DFT results

With DFT (PBE), we obtain for Pt2YSi (Pnma, #62) a formation energy of -1.17 eV atom⁻¹.